With r²SCAN+rVV10, we obtain for In4Se in I4/m a plasma energy of 6.20 eV, a Fermi velocity vF (rms) of 9.90 ×10⁵ m/s, a ρ·λ of 13.4 ×10⁻¹⁶ Ω m², a min. plasma freq. of 5.74 eV, a ħω_p (max) of 7.04 eV and a best-axis ρλ of 10.7 ×10⁻¹⁶ Ω m².
Calculations on Sr2Ni4BiSb3 in P-4m2 with r2SCAN yield a shortest Ni–Sb bond length of 2.55 Å, a shortest Ni–Bi bond length of 2.63 Å and a shortest Sr–Ni bond length of 3.33 Å.